Relaxed structures from a DFT study of a neutral As atom on P's site in clean InP(110)

They can include metastable forms and reference structures, such as a clean host or a free molecule. Learned potentials proposed many of the starting structures, and made any amorphous part.

A slab (AsH12In54P53), relaxed in r2SCAN+rVV10 with the first 24 atoms held:
120
Lattice="12.4857 0 0 0 11.7716 0 0 0 30" pbc="T T F"
H 0 1.01 6
H 4.162 1.01 6
H 8.324 1.01 6
H 0 6.896 6
H 4.162 6.896 6
H 8.324 6.896 6
H 2.081 3.589 6.261
H 6.243 3.589 6.261
H 10.405 3.589 6.261
H 2.081 9.475 6.261
H 6.243 9.475 6.261
H 10.405 9.475 6.261
In 0 0 7.429
In 4.162 0 7.429
In 8.324 0 7.429
P 2.081 4.414 7.429
P 6.243 4.414 7.429
P 10.405 4.414 7.429
In 0 5.886 7.429
In 4.162 5.886 7.429
In 8.324 5.886 7.429
P 2.081 10.3 7.429
P 6.243 10.3 7.429
P 10.405 10.3 7.429
P 0 1.382 9.541
P 4.162 1.382 9.541
P 8.324 1.382 9.541
In 2.081 2.855 9.465
In 6.243 2.854 9.465
In 10.405 2.854 9.465
P 0 7.268 9.541
P 4.162 7.268 9.542
P 8.324 7.268 9.541
In 2.081 8.74 9.465
In 6.243 8.74 9.465
In 10.405 8.74 9.465
P 2.081 4.317 11.565
P 6.243 4.317 11.564
P 10.405 4.317 11.564
In 0 5.788 11.606
In 4.162 5.787 11.606
In 8.324 5.788 11.605
P 2.081 10.202 11.564
P 6.243 10.203 11.563
P 10.405 10.203 11.563
In 0 11.673 11.605
In 4.162 11.674 11.605
In 8.324 11.673 11.605
P 0 1.38 13.674
P 4.162 1.38 13.674
P 8.324 1.38 13.673
In 2.081 2.851 13.657
In 6.243 2.85 13.655
In 10.405 2.851 13.655
P 0 7.265 13.674
P 4.162 7.266 13.674
P 8.324 7.266 13.673
In 2.081 8.736 13.655
In 6.242 8.737 13.655
In 10.405 8.737 13.655
P 2.081 4.316 15.749
P 6.243 4.316 15.745
P 10.405 4.316 15.745
In 0 5.788 15.746
In 4.162 5.788 15.746
In 8.324 5.787 15.744
P 2.081 10.202 15.747
P 6.242 10.203 15.745
P 10.405 10.203 15.745
In 0 11.675 15.746
In 4.161 11.674 15.745
In 8.324 11.674 15.745
P 0 1.384 17.817
P 4.161 1.383 17.817
P 8.324 1.384 17.814
In 2.081 2.856 17.847
In 6.242 2.856 17.841
In 10.405 2.856 17.841
P 0 7.268 17.817
P 4.162 7.268 17.817
P 8.324 7.268 17.814
In 2.081 8.741 17.843
In 6.242 8.741 17.84
In 10.405 8.74 17.84
P 2.081 4.305 19.947
P 6.244 4.303 19.94
P 10.404 4.303 19.94
In 4.164 5.787 19.879
In 8.324 5.788 19.875
In 12.484 5.787 19.879
P 2.081 10.188 19.942
P 6.244 10.191 19.936
P 10.404 10.191 19.936
In 0 11.672 19.877
In 4.162 11.673 19.877
In 8.324 11.675 19.875
P -0.001 1.388 21.968
P 4.162 1.388 21.968
P 8.324 1.388 21.968
P 4.165 7.275 21.969
P 8.324 7.276 21.966
P 12.482 7.275 21.968
In 2.081 2.863 22.09
In 6.243 2.863 22.086
In 10.404 2.862 22.086
In 2.081 8.746 22.089
In 6.244 8.752 22.08
In 10.403 8.752 22.081
In 8.324 5.388 23.631
In 0 11.271 23.635
In 4.163 11.271 23.635
In 8.324 11.272 23.637
In 4.191 5.408 23.657
In 12.458 5.408 23.657
P 6.257 4.147 24.305
P 10.391 4.147 24.305
P 2.081 10.036 24.304
P 6.243 10.034 24.301
P 10.405 10.034 24.301
As 2.081 4.115 24.434

A slab (AsH12In54P53), relaxed in r2SCAN+rVV10 with the first 24 atoms held:
120
Lattice="12.4857 0 0 0 11.7716 0 0 0 30" pbc="T T F"
H 0 1.01 6
H 4.162 1.01 6
H 8.324 1.01 6
H 0 6.896 6
H 4.162 6.896 6
H 8.324 6.896 6
H 2.081 3.589 6.261
H 6.243 3.589 6.261
H 10.405 3.589 6.261
H 2.081 9.475 6.261
H 6.243 9.475 6.261
H 10.405 9.475 6.261
In 0 0 7.429
In 4.162 0 7.429
In 8.324 0 7.429
P 2.081 4.414 7.429
P 6.243 4.414 7.429
P 10.405 4.414 7.429
In 0 5.886 7.429
In 4.162 5.886 7.429
In 8.324 5.886 7.429
P 2.081 10.3 7.429
P 6.243 10.3 7.429
P 10.405 10.3 7.429
P 0 1.382 9.541
P 4.162 1.382 9.542
P 8.324 1.382 9.541
In 2.081 2.854 9.465
In 6.243 2.854 9.465
In 10.404 2.854 9.465
P 0 7.268 9.542
P 4.162 7.268 9.541
P 8.324 7.268 9.542
In 2.081 8.74 9.466
In 6.243 8.74 9.465
In 10.405 8.74 9.465
P 2.081 4.316 11.564
P 6.243 4.316 11.564
P 10.405 4.317 11.564
In 0 5.788 11.606
In 4.162 5.787 11.604
In 8.323 5.788 11.606
P 2.081 10.203 11.565
P 6.243 10.203 11.565
P 10.405 10.202 11.564
In 0 11.673 11.605
In 4.162 11.674 11.606
In 8.324 11.674 11.605
P 0 1.38 13.673
P 4.162 1.38 13.675
P 8.324 1.38 13.673
In 2.081 2.851 13.655
In 6.243 2.851 13.655
In 10.405 2.851 13.655
P 0.001 7.266 13.674
P 4.162 7.267 13.671
P 8.323 7.266 13.674
In 2.081 8.738 13.656
In 6.242 8.738 13.657
In 10.405 8.735 13.655
P 2.082 4.316 15.746
P 6.242 4.316 15.746
P 10.405 4.321 15.743
In 0.002 5.79 15.747
In 4.162 5.79 15.742
In 8.322 5.79 15.747
P 2.081 10.202 15.749
P 6.243 10.202 15.75
P 10.405 10.199 15.746
In 4.162 11.674 15.746
In 8.325 11.672 15.743
In 12.484 11.672 15.743
P 4.162 1.383 17.818
P 8.33 1.384 17.81
P 12.479 1.384 17.81
In 2.077 2.85 17.839
In 6.247 2.85 17.839
In 10.405 2.864 17.84
P 0.001 7.271 17.819
P 4.162 7.267 17.814
P 8.323 7.271 17.819
In 2.082 8.742 17.848
In 6.242 8.741 17.848
In 10.405 8.742 17.844
P 2.073 4.296 19.937
P 6.251 4.296 19.937
P 10.405 4.314 19.938
In 0.002 5.795 19.883
In 4.162 5.761 19.858
In 8.322 5.795 19.883
P 2.075 10.198 19.942
P 6.249 10.198 19.942
P 10.405 10.185 19.945
In 4.162 11.675 19.881
In 8.331 11.677 19.871
In 12.479 11.677 19.871
P 4.162 1.39 21.97
P 8.331 1.393 21.959
P 12.479 1.393 21.96
As 4.162 7.27 22.016
P 8.331 7.272 21.985
P 12.478 7.272 21.985
In 2.077 2.857 22.083
In 6.247 2.858 22.082
In 10.404 2.873 22.08
In 2.035 8.791 22.108
In 6.289 8.792 22.107
In 10.404 8.752 22.099
In 4.163 5.314 23.716
In 0.004 5.38 23.651
In 8.322 5.38 23.651
In 4.162 11.285 23.651
In 8.334 11.302 23.653
In 12.477 11.302 23.653
P 2.055 4.099 24.327
P 6.27 4.098 24.327
P 10.405 4.143 24.307
P 10.405 10.048 24.313
P 2.069 10.071 24.328
P 6.256 10.071 24.328

A slab (AsH12In54P53), relaxed in r2SCAN+rVV10 with the first 24 atoms held:
120
Lattice="12.4857 0 0 0 11.7716 0 0 0 30" pbc="T T F"
H 0 1.01 6
H 4.162 1.01 6
H 8.324 1.01 6
H 0 6.896 6
H 4.162 6.896 6
H 8.324 6.896 6
H 2.081 3.589 6.261
H 6.243 3.589 6.261
H 10.405 3.589 6.261
H 2.081 9.475 6.261
H 6.243 9.475 6.261
H 10.405 9.475 6.261
In 0 0 7.429
In 4.162 0 7.429
In 8.324 0 7.429
P 2.081 4.414 7.429
P 6.243 4.414 7.429
P 10.405 4.414 7.429
In 0 5.886 7.429
In 4.162 5.886 7.429
In 8.324 5.886 7.429
P 2.081 10.3 7.429
P 6.243 10.3 7.429
P 10.405 10.3 7.429
P 0 1.381 9.542
P 4.162 1.381 9.542
P 8.324 1.382 9.542
In 2.081 2.853 9.463
In 6.242 2.854 9.465
In 10.405 2.854 9.465
P 0 7.269 9.541
P 4.162 7.268 9.541
P 8.324 7.267 9.542
In 2.081 8.741 9.466
In 6.243 8.74 9.465
In 10.404 8.74 9.465
P 2.081 4.318 11.558
P 6.242 4.316 11.564
P 10.406 4.316 11.564
In 0 5.789 11.606
In 4.162 5.788 11.606
In 8.324 5.785 11.605
P 2.081 10.202 11.566
P 6.244 10.202 11.564
P 10.404 10.202 11.564
In 0 11.673 11.607
In 4.163 11.673 11.607
In 8.324 11.674 11.607
In 2.081 2.852 13.646
P 0 1.379 13.675
P 4.162 1.38 13.675
P 8.324 1.385 13.673
In 6.241 2.853 13.656
In 10.407 2.853 13.656
P 0 7.265 13.676
P 4.162 7.265 13.676
P 8.324 7.261 13.674
In 2.081 8.735 13.656
In 6.245 8.733 13.654
In 10.403 8.734 13.654
P 2.081 4.317 15.735
P 6.243 4.317 15.749
P 10.404 4.317 15.749
P 2.081 10.201 15.747
P 6.25 10.202 15.741
P 10.397 10.202 15.742
In 4.167 11.666 15.742
In 8.324 11.682 15.745
In 12.481 11.666 15.743
In -0.001 5.789 15.75
In 4.163 5.789 15.75
In 8.324 5.791 15.75
P 4.171 1.37 17.815
P 8.324 1.385 17.821
P 12.477 1.37 17.815
In 2.081 2.823 17.803
In 6.242 2.857 17.845
In 10.405 2.857 17.845
P 4.169 7.282 17.814
P 8.324 7.272 17.822
P 12.479 7.282 17.814
In 2.081 8.745 17.848
In 6.248 8.753 17.844
In 10.399 8.753 17.844
P 6.252 4.3 19.947
P 10.396 4.3 19.947
In 4.205 5.822 19.886
In 8.324 5.787 19.882
In 12.442 5.822 19.886
P 2.081 10.191 19.948
In 0.002 11.676 19.889
In 4.16 11.676 19.889
In 8.324 11.677 19.885
As 2.081 4.292 19.966
P 6.243 10.193 19.95
P 10.404 10.193 19.95
P 4.17 1.372 21.998
P 8.324 1.389 21.979
P 12.478 1.372 21.997
P 4.17 7.287 21.988
P 8.324 7.275 21.974
P 12.477 7.287 21.988
In 6.242 2.863 22.096
In 10.406 2.862 22.096
In 2.081 8.75 22.093
In 6.251 8.757 22.101
In 10.396 8.757 22.102
In 2.081 2.823 22.174
In 0.002 5.39 23.648
In 4.161 5.39 23.648
In 8.324 5.388 23.644
In 4.171 11.254 23.662
In 8.324 11.28 23.656
In 12.477 11.254 23.662
P 6.243 4.153 24.311
P 10.406 4.153 24.311
P 2.081 10.025 24.318
P 6.256 10.028 24.328
P 10.392 10.028 24.328
P 2.081 4.169 24.354

A slab (AsH12In54P53), relaxed in r2SCAN+rVV10 with the first 24 atoms held:
120
Lattice="12.4857 0 0 0 11.7716 0 0 0 30" pbc="T T F"
H 0 1.01 6
H 4.162 1.01 6
H 8.324 1.01 6
H 0 6.896 6
H 4.162 6.896 6
H 8.324 6.896 6
H 2.081 3.589 6.261
H 6.243 3.589 6.261
H 10.405 3.589 6.261
H 2.081 9.475 6.261
H 6.243 9.475 6.261
H 10.405 9.475 6.261
In 0 0 7.429
In 4.162 0 7.429
In 8.324 0 7.429
P 2.081 4.414 7.429
P 6.243 4.414 7.429
P 10.405 4.414 7.429
In 0 5.886 7.429
In 4.162 5.886 7.429
In 8.324 5.886 7.429
P 2.081 10.3 7.429
P 6.243 10.3 7.429
P 10.405 10.3 7.429
P -0.001 1.381 9.542
P 4.162 1.381 9.543
P 8.324 1.381 9.542
In 2.08 2.854 9.465
In 6.243 2.854 9.465
In 10.405 2.855 9.466
P 0.001 7.268 9.541
P 4.162 7.27 9.537
P 8.323 7.268 9.542
In 2.08 8.741 9.466
In 6.243 8.741 9.466
In 10.405 8.738 9.464
P 2.081 4.316 11.564
P 6.243 4.316 11.565
P 10.405 4.322 11.563
In 0.001 5.79 11.607
In 4.162 5.788 11.597
In 8.322 5.79 11.607
P 2.081 10.202 11.566
P 6.243 10.202 11.566
P 10.405 10.198 11.565
In 4.162 11.672 11.607
In 8.326 11.671 11.605
In 12.484 11.67 11.605
P 4.162 1.379 13.676
P 8.332 1.381 13.67
P 12.478 1.38 13.67
In 2.075 2.843 13.651
In 6.248 2.843 13.651
In 10.405 2.86 13.655
P 0 7.266 13.678
P 4.162 7.267 13.663
P 8.324 7.266 13.678
In 2.079 8.737 13.66
In 6.244 8.737 13.66
In 10.405 8.739 13.661
P 2.071 4.302 15.744
P 6.253 4.302 15.744
In 4.162 5.752 15.703
In 8.323 5.79 15.75
P 2.073 10.216 15.743
P 6.251 10.216 15.744
In 8.331 11.686 15.747
In 12.479 11.686 15.747
P 10.405 4.318 15.752
In 0.001 5.79 15.75
P 10.405 10.204 15.753
In 4.162 11.678 15.752
P 4.162 1.384 17.826
P 8.326 1.385 17.826
P 12.483 1.386 17.826
As 4.162 7.268 17.827
P 8.333 7.267 17.825
P 12.476 7.267 17.825
In 2.081 2.856 17.852
In 6.243 2.856 17.852
In 10.405 2.861 17.851
In 10.405 8.743 17.851
In 2.035 8.781 17.852
In 6.289 8.78 17.852
In 0.001 5.788 19.89
In 4.162 5.753 19.942
In 8.323 5.788 19.889
In 4.162 11.679 19.891
In 8.331 11.686 19.897
In 12.479 11.686 19.897
P 2.071 4.288 19.964
P 6.253 4.288 19.963
P 10.405 4.305 19.953
P 2.073 10.205 19.962
P 6.251 10.205 19.962
P 10.405 10.192 19.95
P 4.162 1.388 21.988
P 8.332 1.387 21.996
P 12.477 1.387 21.996
P 0 7.275 21.98
P 4.162 7.272 22.008
P 8.323 7.275 21.98
In 2.075 2.854 22.111
In 6.248 2.854 22.111
In 10.405 2.87 22.105
In 2.08 8.748 22.099
In 6.243 8.749 22.098
In 10.405 8.748 22.094
In 0.002 5.391 23.654
In 4.162 5.384 23.674
In 8.323 5.391 23.654
In 4.162 11.269 23.653
In 8.328 11.265 23.657
In 12.482 11.265 23.657
P 2.077 4.148 24.325
P 6.248 4.148 24.325
P 10.405 4.159 24.322
P 2.081 10.032 24.319
P 6.243 10.032 24.319
P 10.405 10.022 24.32

A slab (AsH12In54P53), relaxed in r2SCAN+rVV10 with the first 24 atoms held:
120
Lattice="12.4857 0 0 0 11.7716 0 0 0 30" pbc="T T F"
H 0 1.01 6
H 4.162 1.01 6
H 8.324 1.01 6
H 0 6.896 6
H 4.162 6.896 6
H 8.324 6.896 6
H 2.081 3.589 6.261
H 6.243 3.589 6.261
H 10.405 3.589 6.261
H 2.081 9.475 6.261
H 6.243 9.475 6.261
H 10.405 9.475 6.261
In 0 0 7.429
In 4.162 0 7.429
In 8.324 0 7.429
P 2.081 4.414 7.429
P 6.243 4.414 7.429
P 10.405 4.414 7.429
In 0 5.886 7.429
In 4.162 5.886 7.429
In 8.324 5.886 7.429
P 2.081 10.3 7.429
P 6.243 10.3 7.429
P 10.405 10.3 7.429
P 4.162 1.382 9.542
P 8.33 1.383 9.539
P 12.479 1.383 9.539
In 2.076 2.848 9.461
In 6.248 2.848 9.461
In 10.405 2.861 9.467
P -0.001 7.268 9.543
P 4.162 7.271 9.536
P 8.325 7.268 9.543
In 2.079 8.742 9.468
In 6.245 8.742 9.468
In 10.405 8.743 9.469
P 2.071 4.304 11.562
P 6.253 4.303 11.562
P 10.405 4.32 11.57
In 0.001 5.791 11.609
In 4.162 5.753 11.568
In 8.323 5.791 11.61
P 2.073 10.217 11.56
P 6.251 10.217 11.56
P 10.405 10.204 11.57
In 4.162 11.678 11.611
In 8.331 11.685 11.608
In 12.479 11.685 11.607
P 4.162 1.381 13.682
P 8.326 1.382 13.684
P 12.483 1.382 13.684
In 2.081 2.851 13.665
In 6.243 2.851 13.665
In 10.405 2.857 13.664
As 4.162 7.266 13.689
P 8.333 7.264 13.683
P 12.476 7.264 13.683
In 10.405 8.739 13.664
In 2.035 8.776 13.664
In 6.289 8.776 13.664
P 2.072 4.302 15.768
P 6.252 4.302 15.768
P 10.405 4.319 15.759
In 0.001 5.79 15.759
In 4.162 5.753 15.811
In 8.323 5.79 15.759
P 2.073 10.217 15.768
P 6.251 10.217 15.768
P 10.405 10.204 15.757
In 4.162 11.678 15.757
In 8.331 11.687 15.765
In 12.479 11.686 15.765
P 4.162 1.382 17.833
P 8.332 1.384 17.841
P 12.478 1.384 17.841
P 0 7.27 17.83
P 8.324 7.27 17.831
In 2.076 2.848 17.866
In 6.248 2.848 17.866
In 10.405 2.865 17.861
P 4.162 7.27 17.851
In 2.08 8.743 17.856
In 6.244 8.743 17.856
In 10.405 8.743 17.854
In 0.002 5.791 19.895
In 4.162 5.79 19.911
In 8.322 5.79 19.894
In 4.162 11.672 19.894
In 8.326 11.669 19.897
In 12.484 11.67 19.898
P 2.081 4.304 19.96
P 6.243 4.304 19.959
P 10.405 4.31 19.96
P 2.081 10.188 19.958
P 6.243 10.188 19.958
P 10.405 10.184 19.958
P -0.001 1.387 21.988
P 4.162 1.388 21.986
P 8.325 1.387 21.988
P 0.001 7.273 21.989
P 4.162 7.274 22.003
P 8.322 7.273 21.989
In 2.08 2.861 22.104
In 6.244 2.861 22.103
In 10.405 2.863 22.102
In 2.081 8.749 22.106
In 6.243 8.749 22.105
In 10.405 8.745 22.105
In 0.001 5.384 23.656
In 4.162 5.381 23.665
In 8.324 5.384 23.656
In -0.001 11.272 23.657
In 4.162 11.273 23.655
In 8.325 11.272 23.657
P 2.08 4.144 24.324
P 6.245 4.144 24.324
P 10.405 4.148 24.321
P 2.081 10.037 24.323
P 6.243 10.037 24.323
P 10.405 10.034 24.322
